Calculated properties

With DFT-HSE06, we obtain for the (001) Hf<sub>3</sub>CoGe<sub>2</sub> surface (space group Pnma) (5.1 Å thick) (remark: doubtful: it includes the strain energy of another functional's geometry) an E<sub>surf</sub> of 1.91 J m⁻². Calculations on a film with its surfaces parallel to the (100) planes of Ta<sub>2</sub>NbAl<sub>2</sub> (thickness t ≈ 14 Å (ordered-cell indices)) with optB88-vdW yield a calculated band gap E<sub>g</sub> of 0.00 eV. With DFT-PBEsol, we obtain for molybdenum substituting for zirconium (MoZr) (site 3 of 7) in Zr<sub>7</sub>TaC<sub>4</sub>N<sub>4</sub> (space group Pm) (sublattice concentration 1/21) a density of states within about 0.4 eV of the Fermi energy of 0.321 states/eV per atom. Calculations on the (010) GaAlS<sub>3</sub> surface (space group Pnma) (3.6 Å thick) with DFT-HSE06 yield an E<sub>surf</sub> of 0.26 J m⁻².